DFT results

formula; symmetry; case; functional; remark; substitutional energy [eV]
ScZr5Ru4; P4/mmm; Na_Zr defect (site 3 of 3), 1 out of 20; PBEsol; -; 2.85
Sr2Au3AgGa4; C222; In substituting for Au (5-fold site), 1 in 9; PBEsol; -; 0.80
MgSnIn4S8; R3m; Pb substituting for In (6-fold site), 1 in 8; AM05; doubtful: it includes the strain energy of another functional's geometry; 0.52
Ir2Ga9; Pc; Zn_Ga defect (site 4 of 9), 1 out of 36; vdW-DF-cx; doubtful: it includes the strain energy of another functional's geometry; 0.12
ordered In0.125Ga0.875P; R3m; C_P defect (site 3 of 8), 1 out of 24; PBEsol; -; 2.73
YAg2Al; Fm-3m; Au_Ag defect, 1 out of 32; TM; doubtful: it includes the strain energy of another functional's geometry; -0.72
Sr2AgGa4Ge3; C222; In_Ga defect (site 2 of 3), 1 out of 12; optB88-vdW; doubtful: it includes the strain energy of another functional's geometry; 0.37
SrSi7P10; P1; Ge_P defect (site 3 of 10), 1 out of 20; MACE-MPA-0 (machine-learned potential); -; 0.79
rhombohedral indium(III) oxide; -; As_In defect, 1 out of 12; HSE06; -; 2.81
zeta′-Au5Sn; -; Mo_Sn defect, 1 out of 4; HSE06; doubtful: it includes the strain energy of another functional's geometry; 2.37
Mg4Pt2InAl; P-6m2; Zn substituting for In, 1 in 4; HSE06; doubtful: it includes the strain energy of another functional's geometry; 0.04
Sc4InGaN2; P-6m2; S_N defect, 1 out of 8; LDA; doubtful: it includes the strain energy of another functional's geometry; 1.06